At the hybrid DFT (HSE06) level, the complex formed by a substitutional Li impurity at the Ga site and a substitutional Be impurity at the Ga site (Li(Ga)–Be(Ga)) in monoclinic Ga2O3 (charge -2, spin 1/2, on the Ga site with 4 O at a mean 1.84 Å and the Ga site with 6 O at a mean 2.00 Å, about C1 symmetry, nucleus: Be with 4 O at 1.63 to 1.74 Å, part of the defect, 1.69 Å from the atom with the most spin) shows a smallest in absolute value of the three ⁹Be principal hyperfine couplings of 1.11 MHz, a principal hyperfine value of Be-9, middle in magnitude of 5.14 MHz and a principal ⁹Be hyperfine coupling largest in magnitude of 5.71 MHz.
At the hybrid DFT (HSE06) level, the complex formed by substitutional N and substitutional Be (N(C)–Be(C)) in cubic diamond (C) (charge +1, spin 1, about C3v symmetry, nucleus: Be with 1 N at 1.59 Å and 3 C at 1.71 Å, part of the defect, 1.71 Å from the atom with the most spin) shows a smallest in absolute value of the three ⁹Be principal hyperfine couplings of 1.29 MHz, a principal hyperfine value of Be-9, middle in magnitude of 1.29 MHz and a principal ⁹Be hyperfine coupling largest in magnitude of 6.96 MHz.